Calculated properties

crystal & space group & theory & computed energy band gap [eV] \\
\hline
titanite-type TaAlCaO₅ & - & HSE06 & 5.6 \\
Ge₃TeSe₂ & P3m1, #156 & HSE06+D3 & 0.7 \\